According to r2SCAN+U, BiMn₂O₆P in Pnma has a density of 5.60 g/cm³ and an energy above competing phases of -13 meV/atom.

According to r2SCAN, LaAu3In4 in P4/mmm has a density of 10.35 g/cm³, an energy above competing phases of 2 meV/atom, a cohesive energy of 3.53 eV/atom and a states at Fermi level of 0.42 per eV per atom.

At the r2SCAN level, Pb₈Te in I4/mmm shows a density of 10.56 g/cm³, an energy above competing phases of 105 meV/atom, a cohesive energy of 2.76 eV/atom and a states at Fermi level of 0.53 per eV per atom.

At the r2SCAN+rVV10 level, Sn₂Zn₂Sb₃P in C2 shows a density of 5.54 g/cm³, an energy above competing phases of 21 meV/atom and a cohesive energy of 2.89 eV/atom.

According to r2SCAN, Al₃Mn in P6̄m2 (without spin polarization) has a density of 3.93 g/cm³, a cohesive energy of 3.53 eV/atom and a states at Fermi level of 0.873 per eV per atom. Experimentally, Al3Mn (phase not stated) has a density of 3.896 g/cm³ (X-ray).

At the r2SCAN level, Au₂Ca₃Ge₃ in Cmcm shows a density of 6.88 g/cm³, an energy above competing phases of 30 meV/atom, a cohesive energy of 3.84 eV/atom and a states at Fermi level of 0.34 per eV per atom.

At the r2SCAN level, SnTh₂C₂ in C2/c shows a density of 9.11 g/cm³, an energy above competing phases of 12 meV/atom, a cohesive energy of 6.57 eV/atom and a states at Fermi level of 0.36 per eV per atom.

According to r2SCAN+rVV10, α-Al₂O₃ has a density of 4.00 g/cm³, an energy above competing phases of -320 meV/atom and a cohesive energy of 6.58 eV/atom. In the lab, it shows a density of 3.98 g/cm³ (sapphire, 293 K) and a cohesive energy of 6.342 eV per atom (hexagonal, 0 K).

According to r2SCAN+rVV10, C₆ON₂S₄F in Cmc2₁ has a density of 2.28 g/cm³, an energy above competing phases of 337 meV/atom, a cohesive energy of 5.12 eV/atom and a states at Fermi level of 0.22 per eV per atom.

At the r2SCAN+rVV10 level, NbAg₃Se₄ in P4̄3m shows a density of 5.29 g/cm³, an energy above competing phases of 23 meV/atom and a cohesive energy of 3.82 eV/atom.

According to r2SCAN, IrGa₂O₆ in P4₂/mnm has a density of 7.72 g/cm³, an energy above competing phases of 53 meV/atom, a cohesive energy of 4.75 eV/atom and a states at Fermi level of 0.10 per eV per atom.

At the r2SCAN level, KTe₃O₆F in R3̄ shows a density of 4.89 g/cm³, an energy above competing phases of -10 meV/atom and a cohesive energy of 3.74 eV/atom.